Calculated properties

Compound & System & Method & Remark & Nearest-neighbor N–B distance [angstrom] & Radial force constant of the shortest N–B pair [eV/Å²] & Nitrogen–phosphorus distance for the 2 closest phosphorus neighbors [angstrom] & k$_{stretch}$(N–P) for the 2 nearest P atoms [eV/Å²] \\
\hline
c-BP & N at an interstitial site, charge +1 & HSE06 & from a small supercell, whose images affect the defect strongly & 1.40 & 32.9 & 1.69 & 16.9 \\